DFT results

HSE06+D3(BJ)//r2SCAN+rVV10 predicts that Fe_2 on fully CH<sub>3</sub>-terminated Si(111) (one CH<sub>3</sub> on each top Si atom) (putative global minimum, unreacted with the surface) (remark: the same calculation in r2SCAN+rVV10 missed its lab check; may include a change of the surface itself; an atom lies within the surface; the lowest form lies wholly beneath the top layer; the flat form isn't level) has an E<sub>b</sub>/n relative to isolated adatoms (positive = attractive) of 0.10 eV and an E_(N−1) + E<sub>1</sub> − E<sub>N</sub> (adsorbed clusters and isolated adatom) of 0.21 eV.

DFT (PBEsol) predicts that a 5-atom niobium cluster on the bare (0001) face of β-Si<sub>3</sub>N<sub>4</sub> (putative global minimum, unreacted with the surface) (remark: the same calculation in r2SCAN+rVV10 missed its lab check; an atom lies within the surface; rests on an intact structure that is metastable against reacting with the surface; a cluster reacted with the surface in this method; the surface is metastable, as it has a lower form; the flat form isn't level) has an E<sub>b</sub>/n relative to isolated adatoms (positive = attractive) of -0.33 eV and an E_(N−1) + E<sub>1</sub> − E<sub>N</sub> (adsorbed clusters and isolated adatom) of -1.11 eV.

RPBE gives a 2-atom tin cluster adsorbed on θ-TaN(0001) whose next N sites are all filled by NH (putative global minimum, unreacted with the surface) (remark: the same calculation in r2SCAN+rVV10 missed its lab check; an idealized termination) an E<sub>b</sub>/n relative to isolated adatoms (positive = attractive) of -0.42 eV, an E_(N−1) + E<sub>1</sub> − E<sub>N</sub> (adsorbed clusters and isolated adatom) of -0.84 eV and an energy released per atom on forming the adsorbed cluster from free gas-phase atoms (positive if exothermic) of 1.40 eV.

r2SCAN+rVV10 gives Mn_5 on F-terminated TiN(111), F filling every site of the next N layer (putative global minimum, unreacted with the surface) (remark: this method missed its lab check; a larger cell may hold a lower, longer shape; rests on an intact structure that is metastable against reacting with the surface; an idealized termination) an E<sub>b</sub>/n relative to isolated adatoms (positive = attractive) of 1.32 eV, an energy released per atom on forming the adsorbed cluster from free gas-phase atoms (positive if exothermic) of 1.47 eV and an E_3 + E_2 − E<sub>N</sub> (adsorbed clusters, N the total number of atoms) of 2.68 eV.